DFT results

[PBEsol+D3(BJ)] GaAlBP3 [Imm2]: electron effective mass m* = 0.34 m_e
[DFT (PBEsol)] Ca3NiVO6 (calcium nickel vanadium oxide) [R-3c] (remark: doubtful): density of states N(E) averaged over approximately EF ± 0.4 eV = 0.312 states/eV per atom, spin polarization near EF = -95.20 %, maximum local spin moment = 1.221 μB